Calculated properties

r2SCAN+U predicts that Bi2FeTiO6 (bismuth iron titanium oxide) in C2/c has a Curie–Weiss temperature of -9.8 K.
r2SCAN gives Sr2FeN2 in P-1 a Curie–Weiss temperature of -616 K.